Simulation summary

gaseous MoCl5(py), name: pentachloro(pyridine)molybdenum; ωB97X-D3(BJ); maximum bond angle θ(Cl-Mo-N) 180 °